- CoSeBr (C2/m): rVV10 (remark: doubtful) mean electron effective mass 0.47 m_e